DFT (r2SCAN) predicts that NaCd2InS4 in I-42m has an onset of strong absorption (10 per μm) of 3.191 eV, a reflectance at 589 nm of 18.92 %, a refractive index at 589 nm of 2.538, an extinction coefficient at 589 nm of 0.062, a refractive index at 193 nm of 2.060 and an extinction coefficient at 193 nm of 1.346.
DFT (r2SCAN) gives neutral V_In in AgCu4In in F-43m, No. 216 (24 atoms per supercell) a mean outward shift of the defect site's first shell of neighbours of -0.030 Å and a largest shift of a host atom of 0.172 Å.